| crystal | space group | system | method | remark | result |
|---|---|---|---|---|---|
| WF6 adsorbed on β-Si3N4(0001) with 6.0 F and 6.0 NH per nm² | - | coverage 0.67 per nm², intact | RPBE-D3//r2SCAN+rVV10 | not checked against measurements | ΔE_ads (negative means binding) -0.34 eV |
| amorphous HfO2 with 6.7 OH per nm² | - | surface O atom (bonded to 3 Hf; 3.9 Å below the adsorbate-free surface's top heavy atom) beside intact adsorbed AlMe3, coverage 0.84 per nm² | r2SCAN+rVV10 | one small patch, and a learned potential made the glass; a bond of the surface opens | smallest bond length d(O–Hf) 1.99 Å; largest bonded O–Hf distance 2.19 Å |
| clean (111) surface of copper | - | bis(ethylcyclopentadienyl)ruthenium adsorbed on a full inhibitor layer of benzenethiol (bound by PhSH → C6H5S* + ½ H2; 5.4 per nm²), 1.48 nm² cell | transition-state theory on rev-vdW-DF2//r2SCAN+rVV10 | not checked against measurements; with estimated vibrations | lg(k_des/s⁻¹), molecular desorption, T = 150 °C 12.8 |
| otherwise clean Si(001)-2×1 with an in-plane strain of +1.5% | - | reaction H* + H* → H2(g) (recombinative desorption) at neighbouring atoms of two dimers in one row (Si-H and Si-H), 2.44 nm² cell | r2SCAN+rVV10 | a bare dimer is flat rather than buckled in some state; on this stretched face a flat dimer may be lower | R(H-H) in the transition-state geometry, new bond 0.83 Å; TS bond length of the shorter of the two Si–H bonds that are cleaved 2.16 Å; transition-state interatomic distance of the Si–H bond broken in the reaction, larger of two values 2.17 Å; lower limit of the transition-state imaginary frequency 284 cm-1 |
| Σ5 (110)/(7-10)[001] asymmetric tilt grain boundary in bcc Nb | - | - | r2SCAN + Landauer transport | this method missed its lab check; may depend on the cell's size | specific resistance 0.637 fΩ m²; average electron reflection coefficient, incident from the (110) grain 54.1 %; average electron reflection coefficient, incident from the (7-10) grain 55.4 %; Landauer G/A 0.8603 ×10¹⁵ S/m² |
| a free-standing (0001) film of 10 cation layers cut from wurtzite (P63mc) AlN | - | 2×2 cell, with 1 × (N³⁻ added on the positive face and N³⁻ taken off on the negative face) per 33 Å² cell | r2SCAN+rVV10 | not checked against measurements | average Bader charge on the cations of cation plane 7, counting from the surface with positive polarization charge 2.42 e; average Bader charge on the cations of cation plane 8, counting from the surface with positive polarization charge 2.42 e; average Bader charge on the cations of cation plane 9, counting from the surface with positive polarization charge 2.42 e; average Bader charge on the cations of cation plane 10, counting from the surface with positive polarization charge 2.29 e |
| gas-phase reaction PH2(tBu) + HF → PH2F + isobutane | - | - | r2SCAN-D4//PBE0-D3(BJ) | - | reaction enthalpy ΔHr at T = 298 K -27.0 kJ/mol |
| the aqueous cleavage of the Si-N bond of SiH(OH)2-NHSiH3 (a cluster model of silicon nitride) by water | - | 3 further explicit waters, in pure water, direct path with no adduct | ωB97M-V/C-PCM//B3LYP-D4 | this method missed its lab check | relative Gibbs energy of the pre-reactive complex (25 °C, separated reactants as zero) 15.0 kJ/mol; free energy of activation for Si–O bond formation with Si–N bond cleavage and 3 hydrogen transfers at 25 °C, measured from the isolated reactants 89.9 kJ/mol; free energy of the product complex with respect to the isolated reactants at 25 °C -17.8 kJ/mol |
| CC(O)CHC(C)O(ads) → CC(O)CHCO(ads) + C(ads) on Rh(211) | - | - | r2SCAN+rVV10//rev-vdW-DF2 | the same calculation in rev-vdW-DF2 missed its lab check; a much lower path may exist; the slab's lower magnetic state isn't used | energy barrier for the surface reaction from the adsorbed initial state 1.69 eV |
| reaction Ru(cod)(CO)3(g) + 2 CH3CH(CH3)OH(g) → Ru(s) + 2 CH3C(CH2)OH(g) + 4 C2H4(g) + 3 CO(g) | - | cod: 1,5-cyclooctadiene | r2SCAN+rVV10//rev-vdW-DF2 | this method missed its lab check, putting depositions too far uphill | ZPE-uncorrected reaction energy (electronic energies only) 6.72 eV; ΔrG at 200 °C, pi = 1 bar for every gas 1.45 eV; ΔrG at 300 °C, pi = 1 bar for every gas 0.46 eV; ΔrG at 400 °C, pi = 1 bar for every gas -0.51 eV |
| hexagonal carborundum | P6_3mc | 4H polytype, in compression along [10-10], other stresses relaxed | RPBE | - | σ_true (compression positive) at compressive strain ε = 0.8% 3.65 GPa; σ_true (compression positive) at compressive strain ε = 2% 9.24 GPa; σ_true (compression positive) at compressive strain ε = 4% 18.8 GPa; σ_true (compression positive) at compressive strain ε = 6% 28.6 GPa; σ_true (compression positive) at compressive strain ε = 8% 38.5 GPa; σ_true (compression positive) at compressive strain ε = 10% 47.9 GPa |
| CsCl-type rhodium aluminide | - | r2SCAN structure | DFT-HSE06 | - | resistivity–mean free path product, constant-λ approximation 18.5 ×10⁻¹⁶ Ω m² |